Simulation summary

Heusler Ru2TiSn (space group Fm-3m) by hybrid DFT (HSE06) -> theoretical E$_g$ (direct) 0.72 eV